First-principles data

* VTaC2 (110) (space group P4/mmm), d_slab = 4.4 Å: DFT (PBE) mean distance to the nearest neighbour 2.070 Å, distance between the film's outermost nuclei 2.198 Å, shortest distance between two atoms 2.028 Å
* H4NBr (110) (space group P-43m), d_slab = 8.4 Å: r2SCAN meta-GGA electron affinity 1.45 eV
* Mg3NiC4 (010) (space group Immm), d_slab = 10.8 Å: DFT (PBE) (remark: doubtful: it includes the strain energy of another functional's geometry) surface energy 0.88 J/m²
* BaZn2Ga2 (space group P4/nmm): PET-OMat-S (machine-learned potential) elastic constant C44 30.36 GPa